[HSE] 2H-MoS2, Ba replacing Mo (remark: further charges may be stable): ZPL (e⁻ capture at q = 0) = 1.16 eV, relaxation energy for electron capture in charge state 0 = 0.12 eV, mean phonon energy ħω for electron capture at q = 0 = 23 meV, Huang–Rhys factor S (lower bound, electron capture, q = 0) = 5.3, classical ΔEb for nonradiative electron capture at charge 0 = 2.16 eV, luminescence band maximum for radiative capture of an electron by the defect with charge 0 = 1.04 eV
[HSE] Ba3As2P4O16 in C2/c, interstitial As (remark: further charges may be stable): triple donor level (+3/+2) above Ev = 2.49 eV, triple donor level (+3/+2) below Ec = 3.68 eV, double donor level (+2/+1) above Ev = 2.51 eV, double donor level (+2/+1) below Ec = 3.66 eV, donor level (+1/0) above Ev = 2.87 eV, donor ionization energy (+1/0) = 3.30 eV
[HSE] monoclinic ZrO2 in P2_1/c, No. 14, vacancy on the Zr sublattice complexed with F replacing O (remark: the host may rearrange around F_O–v_Zr(0); F_O–v_Zr can rearrange into a lower defect; the host may rearrange around v_Zr(0); v_Zr can rearrange into a lower defect): pair binding energy for neutral pair from neutral constituents (positive means attraction) = 4.05 eV
[HSE] LiTaO3, Ag migration by the interstitial mechanism, rhombohedral, charge +2, unpaired electrons: 1 (remark: this method missed its lab check): diffusion barrier in the (0 0 1) plane = 1.61 eV
[r²SCAN] Pr1 Zn11 in I4_1/amd, No. 141, neutral vacancy on the Zn sublattice, site 8d at 0 0 0.5, Zn-rich: formation energy of the unrelaxed defect = 0.81 eV
[r2SCAN+rVV10] Cl1 Hg1 Se1 in P-1, No. 2: single-layer ionization energy (IE) = 5.35 eV, monolayer EA = 3.93 eV, layer height h from lowest to highest nucleus = 3.31 Å, bulk interlayer spacing = 5.48 Å, d_min (interlayer, atom to atom) = 3.25 Å
[r2SCAN+rVV10] P1 Sc1 Sr1 in P4/nmm, No. 129: V/N = 28.4 Å³/atom
[r²SCAN] N4 Sc3 Zr1(201) surface in Cmmm, No. 65, terminated by N4 Sc3 Zr1 over N4 Sc3 Zr1: Δz of surface N (positive away from the slab center) = -0.03 Å, Δz of surface Sc (positive away from the slab center) = -0.08 Å, Δz of surface Zr (positive away from the slab center) = -0.09 Å
[r2SCAN+rVV10] Br1 Cl1 Gd1 H1 in P-3m1, No. 164: single-layer strain on separation from the parent crystal = 0.0 %, bulk interlayer spacing = 6.72 Å, d_min (interlayer, atom to atom) = 3.67 Å
[HSE] Ga7AlSb8 in F-43m, (110) surface, ending in Ga4Sb4 over Ga3AlSb4, from the bulk band edges: electron affinity (EA) = 3.92 eV
[r2SCAN+rVV10] Cl2 Mg1 in P-3m1, No. 164: exfoliation energy per unit area = 11.2 meV/Å², exfoliation energy E_exf = 42 meV atom⁻¹, single-layer ionization energy (IE) = 8.64 eV, monolayer EA = 1.62 eV, layer height h from lowest to highest nucleus = 2.74 Å
[r²SCAN] tungstenite (WS2) in P6_3/mmc, No. 194, Ta replacing W complexed with N replacing S: acceptor ionization energy (0/-1) = 0.17 eV, double acceptor level (-1/-2) above Ev = 0.62 eV
[r²SCAN] La2 Mo1 O6(101) surface in I4_1/acd, No. 142, terminated by O over a half layer of O, La and Mo, from the bulk band edges: electron affinity (EA) = 3.25 eV
[r²SCAN] Ba2 Nb15 O32 in R-3, No. 148, neutral vacancy on the O sublattice, site 6c at 0 0 0.24, O-rich: formation energy of the unrelaxed defect = 5.63 eV, ΔM_net = 1.2 μB
[r2SCAN with HSE06 band edges] Na4 O4 Pb1 in P-1, No. 2, Mg replacing Na, site 2i at 0.25 0.75 0.99, in the growth that favours it most (remark: further charges may be stable): defect formation enthalpy with the Fermi energy at midgap = 0.06 eV
[r2SCAN+rVV10 with HSE06 band edges] Bi1 F5 in I4/m, No. 87, Zr replacing Bi: no. of unpaired electrons for defect charge +1 = 0.00, no. of unpaired electrons for defect charge 0 = 1, no. of unpaired electrons for defect charge -1 = 0.00